Simulation summary

DFT (r2SCAN) gives Rb2ZnSi2O6 (space group C222_1) a heat of formation of -2.57 eV/atom.
DFT (PBE) gives InAlO3 (space group P63/mmc) a heat of formation of -2.23 eV/atom.
r2SCAN+rVV10 gives TlCuBeSe2 (space group Cmme) a heat of formation of -0.53 eV/atom.
DFT (r2SCAN) predicts that Er2Ru2Pb (space group Cmmm) has a heat of formation of -0.41 eV/atom.